Formula & Space group & System & Theory & Remark & Result \\
\hline
NbMoN$_2$ & R$\bar{3}$m & at a pressure of 9 GPa & r²SCAN+rVV10 & - & density of states N(E) averaged over approximately E$_F$ ± 0.2 eV 0.646 states/eV per atom; ⟨v$_F$⟩ 5.434 10⁵ m/s \\
GaAl$_3$BAs$_5$ & R3m & - & GFN1-xTB (tight binding) & - & atomic volume 20.4 Å³/atom \\
TiW$_2$S$_8$ & P$\bar{3}$m1 & in the HfW$_2$S$_8$ lattice & r²SCAN+D3(BJ) & - & calculated lowest direct bandgap 0.492 eV \\
CoPt$_3$Ni$_4$ & Imm2 & ε$_{biax}$ = +1% in the (100) plane & EAM (force field) & - & atomic volume 12.1 Å³/atom \\
SiBi$_4$Te$_7$ & P$\bar{3}$m1 & - & r²SCAN+rVV10 & doubtful & direction-averaged hole mass m$_h$ (harmonic mean) 0.152 m_0 \\
Mg2MnN3 & P-1 & -3% uniaxial strain along [001], other dimensions held & hybrid DFT (HSE06) & - & max. atomic spin moment m$_s$ 1.655 Bohr magnetons \\
CaLa2O4 & Fd-3m & on the lattice of CaY2O4 & DFT (r2SCAN) & - & calculated band gap E$_g$ 4.16 eV \\
PbZnS2 & I-42d & - & optPBE-vdW & - & direction-averaged hole mass m$_h$ (harmonic mean) 0.987 m_0 \\
Sr$_3$SnSe & Pm$\bar{3}$m & - & DFT (r2SCAN) & - & isotropic Poisson ratio (VRH) 0.224; longitudinal wave speed c$_L$ in a polycrystal 3.892 km s⁻¹; v$_t$ (polycrystal) 2.321 km s⁻¹; Θ$_D$ (elastic) 225.8 K \\
B2 MnPd & - & ε$_{biax}$ = -1.2% in the (001) plane & PBEsol+SOC & not the ground state & total magnetic moment per atom 2.20 μB per atom \\
ZrTe & Fm$\bar{3}$m & - & rMS-RPBEl & - & density of states N(E) averaged over approximately E$_F$ ± 0.2 eV 1.004 states/eV per atom; ⟨v$_F$⟩ 5.932 10⁵ m/s; total energy with respect to the P$\bar{6}$m2 structure 452.9 meV atom⁻¹ \\
XeCl$_2$ & I4/mmm & - & SG4 & doubtful & average electron effective mass 1.43 m_0 \\
C$_{11}$H$_7$N & P2$_1$ & - & DFT (LDA) & - & calculated lowest direct bandgap 2.606 eV \\
KRuO$_3$ & P2$_1$/m & - & SevenNet-0 (machine-learned potential) & - & atomic volume 14.9 Å³/atom \\
PoSe$_3$ & Im$\bar{3}$m & ε$_{biax}$ = +2.25% in the (001) plane & DFT (PBEsol) & - & atomic volume 26.0 Å³/atom \\
Heusler ScPt$_2$Al & - & - & DFT (r2SCAN) & - & unit-cell edge length a 6.351 Å; mass density 11.98 g/cm³; nearest-neighbor distance averaged over all atoms 2.750 Å \\
Sr$_3$Li$_2$Zn$_2$As$_4$ & P$\bar{3}$m1 & - & DFT (PBEsol) & - & atomic volume 22.6 Å³/atom \\
WIrNi$_2$ & I4/mmm & in the WCoNi$_2$ lattice & DFT (r2SCAN) & - & calculated band gap E$_g$ 0.00 eV \\
orthorhombic MgSiN$_2$ & - & under uniaxial strain of +1.6% in the [001] direction, other dimensions fixed & TASK & - & direction-averaged hole mass m$_h$ (harmonic mean) 1.456 m_0 \\
Co$_2$Pt$_7$ & P$\bar{3}$1m & - & DFT (PBEsol) & - & mass density 19.26 g/cm³; nearest-neighbor distance averaged over all atoms 2.654 Å; unit-cell edge length a 4.714 Å; c 6.647 Å; mean Pt-site bond distance (CN = 12) 2.729 Å \\
C$_{46}$H$_{26}$Br$_6$N$_8$O$_{12}$ & P$\bar{1}$ & - & rVV10 & - & maximum first-shell bond length around nitrogen 1.355 Å \\
FePt$_5$ & C2/m & - & PET-OMat-S (machine-learned potential) & - & atomic volume 15.2 Å³/atom \\
ScBN$_2$ & R3m & - & RPA@r²SCAN & - & E$_f$ -0.66 eV/atom \\
SnZn$_7$S$_7$Se & P3m1 & - & optB88-vdW & - & calculated band gap E$_g$ 0.48 eV \\